* antipolar orthorhombic (Pbca) Hf0.5Zr0.5O2 co-doped with 6.25 cat.% Sc and 3.12 cat.% W, fully relaxed Zr15Hf14Sc2WO64 supercell, one special quasi-random structure: HSE06 on r²SCAN+rVV10 geometries (remark: not checked against measurements) HOMO energy relative to the polar Pca2_1 phase, anion-aligned -0.13 eV, conduction band edge relative to that of the polar Pca21 phase, with levels aligned at the anions -0.11 eV
* t-phase HfO2 (P42/nmc) with 12.5% Eu (cation-site basis) and 3.12% compensating O vacancies (O-site basis), fully relaxed Hf28Eu4O62 supercell, one special quasi-random structure: HSE06 on r²SCAN+rVV10 geometries (remark: not checked against measurements; the tetragonal cell is distorted, and is tetragonal only on average; 4f levels left out) HOMO energy relative to the polar Pca2_1 phase, anion-aligned 0.08 eV, conduction band edge relative to that of the polar Pca21 phase, with levels aligned at the anions 0.64 eV
* monoclinic P21/c HfO2 co-doped with Mg (6.25%) and Ta (12.5%) on the cation sublattice, fully relaxed Hf26Ta4Mg2O64 supercell, one special quasi-random structure: HSE06 on r²SCAN+rVV10 geometries (remark: not checked against measurements) HOMO energy relative to the polar Pca2_1 phase, anion-aligned -0.19 eV, conduction band edge relative to that of the polar Pca21 phase, with levels aligned at the anions -0.05 eV
* tetragonal (P42/nmc) HfO2 with La on 12.5% of the cation sites and compensating vacancies on 3.12% of the O sites, with the dopants clustered on neighbouring sites, stress-free, Hf28La4O62 cell: HSE06 on r²SCAN+rVV10 geometries (remark: not checked against measurements; the polar phase is strongly distorted; the tetragonal cell is distorted, and is tetragonal only on average) HOMO energy relative to the polar Pca2_1 phase, anion-aligned 0.03 eV, conduction band edge relative to that of the polar Pca21 phase, with levels aligned at the anions -0.02 eV
* monoclinic P21/c Hf0.5Zr0.5O2 co-doped with Mg (6.25%) and W (6.25%) on the cation sublattice, fully relaxed Hf14Zr14Mg2W2O64 supercell, one special quasi-random structure: HSE06 on r²SCAN+rVV10 geometries (remark: not checked against measurements) HOMO energy relative to the polar Pca2_1 phase, anion-aligned 0.01 eV, conduction band edge relative to that of the polar Pca21 phase, with levels aligned at the anions -0.11 eV
* La-doped monoclinic Hf0.75Zr0.25O2 (P21/c) with La on 6.25% of cation sites and charge-compensating vacancies on 1.56% of O sites, fully relaxed Hf23Zr7La2O63 supercell, one special quasi-random structure: HSE06 on r²SCAN+rVV10 geometries (remark: not checked against measurements) HOMO energy relative to the polar Pca2_1 phase, anion-aligned 0.00 eV, conduction band edge relative to that of the polar Pca21 phase, with levels aligned at the anions -0.05 eV
* antipolar o-ZrO2 (Pbca) with 18.8% Tb cation substitution compensated by 4.69% vacancies on the O sublattice, fully relaxed Zr26Tb6O61 supercell, one special quasi-random structure: HSE06 on r²SCAN+rVV10 geometries (remark: not checked against measurements; the polar phase is strongly distorted; a more distorted form of the stress-free polar phase is lower; the antipolar phase is strongly distorted; a more distorted form of the stress-free antipolar phase is lower; 4f levels left out) HOMO energy relative to the polar Pca2_1 phase, anion-aligned -0.01 eV, conduction band edge relative to that of the polar Pca21 phase, with levels aligned at the anions -0.06 eV
* Tb-doped monoclinic Hf0.5Zr0.5O2 (P21/c) with Tb on 18.8% of cation sites and charge-compensating vacancies on 4.69% of O sites, fully relaxed Hf13Zr13Tb6O61 supercell, one special quasi-random structure: HSE06 on r²SCAN+rVV10 geometries (remark: not checked against measurements; the polar phase is strongly distorted; a more distorted form of the stress-free polar phase is lower; 4f levels left out) HOMO energy relative to the polar Pca2_1 phase, anion-aligned -0.06 eV, conduction band edge relative to that of the polar Pca21 phase, with levels aligned at the anions -0.11 eV
* Hf0.5Zr0.5O2, tetragonal, S.G. P42/nmc, cation sites 6.25% Ge and 6.25% Ti, fully relaxed Hf14Zr14Ge2Ti2O64 supercell, one special quasi-random structure: HSE06 on r²SCAN+rVV10 geometries (remark: not checked against measurements) HOMO energy relative to the polar Pca2_1 phase, anion-aligned -0.05 eV, conduction band edge relative to that of the polar Pca21 phase, with levels aligned at the anions -0.09 eV
* non-polar orthorhombic (Pbcn) HfO2 with Ba on 6.25% of the cation sites and W on 6.25% of the cation sites, stress-free, one quasi-random Hf28Ba2W2O64 cell: HSE06 on r²SCAN+rVV10 geometries (remark: not checked against measurements) HOMO energy relative to the polar Pca2_1 phase, anion-aligned -0.27 eV, conduction band edge relative to that of the polar Pca21 phase, with levels aligned at the anions 0.26 eV
* antipolar o-HfO2 (Pbca) containing 6.25% Y and 6.25% Gd on a cation basis plus compensating V_O on 3.12% of the O sublattice, fully relaxed Hf28Y2Gd2O62 supercell, one special quasi-random structure: HSE06 on r²SCAN+rVV10 geometries (remark: not checked against measurements; 4f levels left out) HOMO energy relative to the polar Pca2_1 phase, anion-aligned -0.05 eV, conduction band edge relative to that of the polar Pca21 phase, with levels aligned at the anions 0.31 eV
* monoclinic P21/c ZrO2 co-doped with Ba (6.25%) and W (6.25%) on the cation sublattice, fully relaxed Zr28Ba2W2O64 supercell, one special quasi-random structure: HSE06 on r²SCAN+rVV10 geometries (remark: not checked against measurements) HOMO energy relative to the polar Pca2_1 phase, anion-aligned 0.02 eV, conduction band edge relative to that of the polar Pca21 phase, with levels aligned at the anions 0.14 eV